compound; space group; system; functional; average surface energy [J m-2]; directionally averaged mean tensile surface stress f [N/m]
Zr2Co6B(100) slab; Fm-3m; terminated by Co over 2 Zr and, on the other side, terminated by Co4B over Co; r2SCAN; 2.54; 2.9
Ca2NiSn6(011) slab; Amm2; terminated by a half layer of Sn over Sn and Ni and, on the other side, terminated by a half layer of Sn over Sn and Ca; r2SCAN; 0.71; 1.0
Ni2NbAl; Fm-3m; (100) surface, ending in 2 Ni over NbAl and, on the other side, ending in NbAl over 2 Ni; r2SCAN; 2.60; 3.0
Y6VO12(10-11) slab; R-3; terminated by O over V and, on the other side, terminated by O over Y; r2SCAN; 1.03; -0.7
YAuSn(10-12) slab; P63mc; terminated by Au over Sn and, on the other side, terminated by Sn over Y2Au; r2SCAN; 1.08; 1.3
NiIrCuGa; F-43m; (111) surface, ending in half a plane of Ni over Ga and, on the other side, ending in half a plane of Ni over Cu; r2SCAN; 2.08; 2.1
Ag2ZnGeTe4(110) slab; I-4; terminated by AgGeTe2 over Te and, on the other side, terminated by Te over AgZn; r2SCAN+rVV10; 0.47; 0.8
Ni4Ge3Si; Pm; (001) surface, ending in Ge over Ni, Ni and Ge and, on the other side, ending in Ge over Ni, Ni and Si; r2SCAN; 1.44; 1.1
In8SbAs7(100) slab; F-43m; terminated by a half layer of In over 4 As and, on the other side, terminated by a half layer of In over SbAs3; r2SCAN+rVV10; 0.81; 0.4
V5MoFe2(110) slab; I4/mmm; terminated by V2Fe2 over V3Mo and, on the other side, terminated by V3Mo over V2Fe2; r2SCAN; 2.66; 1.5
MgHg4S5(001) slab; I-4m2; terminated by a half layer of Hg over S, Hg, S, Hg, S and Mg and, on the other side, terminated by a half layer of Hg over S, Hg, S and Mg; r2SCAN+rVV10; 0.31; 0.2
Y6GaAl2; Immm; (011) surface, ending in Ga over YAl and, on the other side, ending in YAl over 2 Y; r2SCAN; 1.10; 0.9
Cu2InAlSe3S(01-1) slab; P1; terminated by Se over Al and, on the other side, terminated by Cu over S; r2SCAN; 0.51; -0.1
YbPdPb; P-62m; (11-20) surface, ending in 2 Pd (out of 3 Pd) over Yb and, on the other side, ending in Pd (out of 3 Pd) over 2 Pb; r2SCAN; 0.99; 0.6
La6CrGe2S14; P1; (001) surface, ending in S over S and La; r2SCAN; 0.59; 1.1
BaPdSn3(101) slab; I4mm; terminated by Sn over Pd and, on the other side, terminated by Ba over Sn and Sn; r2SCAN; 0.77; 0.8
NbPd3Zn2; P4/mmm; (001) surface, ending in half a plane of Zn over Pd and Zn and, on the other side, ending in half a plane of Zn over Pd and Nb; r2SCAN; 1.72; 0.7
Ag3InAl2Se6(103) slab; I-4; terminated by 3 Ag over Se and, on the other side, terminated by 3 Se over In2Al; r2SCAN+rVV10; 0.49; 0.1
Mg4PdPt2Ag; R-3m; (01-12) surface, ending in PdAg over 2 Mg and, on the other side, ending in 2 Mg over 2 Pt; r2SCAN; 1.30; 1.4
D022 TiAl3; I4/mmm; (001) surface, ending in TiAl over 2 Al and, on the other side, ending in 2 Al over TiAl; r2SCAN; 1.95; 0.5
dimolybdenum carbide (Mo2C); P-31m; (11-21) surface, terminated by C over 3 Mo and, on the other side, terminated by 3 Mo over 2 C; r2SCAN; 2.52; 1.7
TaFeB(10-10) slab; P-62m; terminated by Fe over B and, on the other side, terminated by TaFeB over Fe; r2SCAN; 3.49; 3.1
MgCu2(100) slab; Fd-3m; terminated by Mg over 2 Cu and, on the other side, terminated by 2 Cu over Mg; r2SCAN; 1.47; 0.8
Ni2NbSn(111) slab; Fm-3m; terminated by Sn over Ni and, on the other side, terminated by Ni over Nb; r2SCAN; 1.68; 2.5